First-principles data

[r2SCAN+rVV10] clean 2×1-reconstructed Si(001) surface, band of the Si-O stretch of OH bonded to Si (mixed with the bend of OH bonded to Si; the lower in wavenumber of 2 such; one mode per cell) at the reacting site after the step H2O(g) → OH* + H* (at the two atoms of one dimer (bare Si and bare Si)), lateral cell size 2.4 nm² (remark: the product may have lower forms): harmonic frequency ω = 797 cm⁻¹, harmonic band position after H → D exchange = 625 cm⁻¹